DFT results

formula; symmetry; system; method; remark; result
Pd₃Ni₂ (110); No. 15; 8.2 Å slab; r²SCAN; -; "nearest-neighbor distance averaged over all atoms 2.497 angstrom; film thickness measured between the outermost atomic centers 7.198 angstrom; smallest interatomic separation 2.347 angstrom"
USeO₅; No. 11; substitutional phosphorus impurity at the oxygen site (site 1 of 3), 1 in every 20 substituted; mBEEF; doubtful: it includes the strain energy of another functional's geometry; substitution energy E_sub 5.01 eV
U₂N₂Te (101); No. 139; 7.3 Å slab; DFT-LDA; -; "electronic density of states near the Fermi level (within about 0.2 eV) 2.074 states/eV per atom; spin polarization near EF 96.68 %; maximum atom-resolved spin moment 1.517 μB"
Ni₆InSn; No. 187; -; vdW-DF2; -; electronic density of states near the Fermi level (within about 0.4 eV) 1.068 states/eV per atom
Pd4Au4Bi; -; (100) film, about 9 Å thick (on the ordered crystal's own axes), with Cd for the outermost Au; HISS; -; electronic density of states near the Fermi level (within about 0.2 eV) 0.377 states/eV per atom
CoCrO₄; No. 15; substitutional vanadium impurity at the chromium site, 1 in every 6 substituted; r2SCAN+rVV10; -; M_tot per cell 19 μB
InGa₆Sb₇; No. 1; substitutional cadmium impurity at the gallium site (site 1 of 3), 1 in every 12 substituted; PET-MAD-S 1.6 (machine-learned potential); -; substitution energy E_sub 0.40 eV
Ca₂Au₃Zn₆ (10-10); No. 189; 13.2 Å slab; HSE; doubtful: it includes the strain energy of another functional's geometry; E_surf 0.91 J/m²
Y3AlO6; R-3; neutral Al-on-Y antisite, 40-atom cell, from the pure elements; HSE; doubtful: it includes the strain energy of another functional's geometry; formation energy E_f 3.01 eV
ThOI₂; No. 160; neutral iodine monovacancy (site 2 of 2), 28-atom host supercell; HSE06+D3(BJ); doubtful; M_tot per cell 1 μB
Pt₉AlSn₂; No. 123; neutral aluminum-on-tin antisite, 24-atom host supercell; DFT-LDA; -; electronic density of states near the Fermi level (within about 0.4 eV) 0.480 states/eV per atom
L12 Fe₃Ga; No. 221; substitutional tungsten impurity at the gallium site, 1 in every 8 substituted; GGA-PBEsol; -; substitution energy E_sub 1.20 eV
Cu₂HgSnSTe₃; No. 8; substitutional indium impurity at the mercury site, 1 in every 4 substituted; HSE; -; electronic density of states near the Fermi level (within about 0.4 eV) 0.158 states/eV per atom
BaZnSe₂; No. 84; -; r²SCAN; -; harmonic mean of the directional hole effective masses 0.703 m₀
LaCuIn2; -; (001) film, about 11 Å thick (on the ordered crystal's own axes), with Al for the outermost In; DFT-LDA; -; workfunction 4.08 eV
Ti₂Ga; No. 139; substitutional tungsten impurity at the titanium site, 1 in every 18 substituted; r2SCAN+SOC; doubtful: it includes the strain energy of another functional's geometry; substitution energy E_sub 0.90 eV
Cu6HfZr2As6; P-31m; -; r²SCAN; -; theoretical band-gap energy 0.00 eV
TlNiGaF₆; No. 149; neutral nickel self-interstitial, 27-atom host supercell; r2SCAN+rVV10; -; "M_tot per cell 6 μB; maximum atom-resolved spin moment 1.735 μB"
SrRuGe₃ (10-10); No. 194; 10.6 Å slab; r2SCAN+rVV10; -; E_surf 1.27 J/m²
MgSbSe2Br; C2/m; (110) surface, 11.3 Å film; GGA-PBEsol; -; CBM depth below vacuum 4.18 eV
BaGa₂O₄; No. 227; -; r²SCAN; -; "harmonic mean of the directional hole effective masses 1.867 m₀; polycrystalline shear modulus in the Voigt-Reuss-Hill approximation 19.37 GPa; isotropic Young's modulus in the Voigt–Reuss–Hill (VRH) scheme 55.56 GPa; second-order elastic constant C11 145.7 GPa; second-order elastic constant C12 138.3 GPa; second-order elastic constant C44 48.29 GPa"
SrCaSb₂O₂Se₃; No. 8; -; r²SCAN; doubtful: the cell and its end members may not have kept one structure; mixing enthalpy with respect to C2/m Ca₂Sb₂O₂Se₃ and C2/m Sr₂Sb₂O₂Se₃ 2.851 meV atom⁻¹
LaYRhCu; F-43m; (110) surface, 12.3 Å film; OFR2; -; theoretical band-gap energy 0.00 eV
YNiO₃ (100); No. 62; 8.2 Å slab; r²SCAN; -; E_surf 1.51 J/m²
LaY₅Ni₄Au₄; No. 1; -; r²SCAN; -; "electronic density of states near the Fermi level (within about 0.4 eV) 0.653 states/eV per atom; mixing enthalpy with respect to C2/m La₃Ni₂Au₂ and C2/m Y₃Ni₂Au₂ 9.069 meV atom⁻¹"
PtSbS; No. 198; neutral sulfur-on-platinum antisite, 24-atom host supercell; TM; -; electronic density of states near the Fermi level (within about 0.4 eV) 0.436 states/eV per atom
rocksalt PbTe; No. 225; substitutional ruthenium impurity at the lead site, 1 in every 16 substituted; HSE; doubtful: it includes the strain energy of another functional's geometry; substitution energy E_sub 2.14 eV
Pt₆Ni₅P; No. 71; -; GGA-PBEsol; -; bulk elastic modulus 245 GPa
Sc₆As₂S; No. 12; -; PET-OMAD-S (machine-learned potential); -; lowest ω_opt(Γ) (< 0 if imaginary) 94.44 cm⁻¹
Mg₃Sc₂SiO₈; No. 8; substitutional copper impurity at the magnesium site (site 1 of 3), 1 in every 6 substituted; HSE; -; substitution energy E_sub 4.52 eV
MgZn₂SSe₂ (100); No. 119; 6.0 Å slab; HSE03; -; ionization energy 6.32 eV
Zr₅Te₄; No. 87; substitutional magnesium impurity at the zirconium site (7-fold site), 1 in every 15 substituted; PET-MAD-S 1.6 (machine-learned potential); -; substitution energy E_sub 0.87 eV